{"formula": "amorphous InGaZnO4", "case": "Ga atom (bonded to 5 O and 1 H; to 5 O without the defect; 1.84 Å from the defect) at an O vacancy holding two H (charge 0; as two H on metals; the missing O was bonded to 1 In, 1 Ga and 1 Zn; nearest metals Ga at 1.8 Å, Zn at 2.2 Å, In at 2.3 Å, Zn at 2.8 Å and Ga at 3.6 Å)", "xc": "HSE06 on r2SCAN geometries", "remark": "such values missed their lab check; a learned potential made the glass; includes a lasting rearrangement of the glass", "C_Q(⁷¹Ga) [MHz]": -11.5}
{"formula": "gas-phase reaction Hf(NEtMe)(OMe)3 → HfH(OMe)3 + MeN=CHMe", "xc": "CCSD(T)//PBE0-D3(BJ)", "remark": "not checked against measurements", "enthalpy of reaction at 298 K [kJ mol⁻¹]": 170.5}